Simulation summary

Calculations on the band of the symmetric Mo-O stretch of O bonded to Hf and Mo (one mode per cell) at the reacting site before the step O-MoO2Cl* + H2O → O-MoO2(OH)* + HCl (earlier: MoO2Cl2 binds at O-H and loses Cl as HCl) on hydroxylated m-HfO2(-111) with 2.3 terminal and 2.3 bridging OH groups per nm² (1.3 nm² cell) with rev-vdW-DF2 yield an average interatomic distance in the bonds that stretch of 1.769 angstrom.
Calculations on the band of the Si-O stretch of OH bonded to Hf and Si (one mode per cell) at the reacting site before the step O-HfCl3* + H2 → O-HfHCl2* + HCl (earlier: HfCl4 binds at O-H and loses Cl as HCl) on α-cristobalite SiO2(101) surface with 4.9 single silanol groups per nm² (1.6 nm² cell) with r²SCAN+rVV10 yield an average interatomic distance in the bonds that stretch of 1.675 angstrom and a Cartesian spring constant between the bonded atoms along the internuclear axis of 18.7 eV/Å².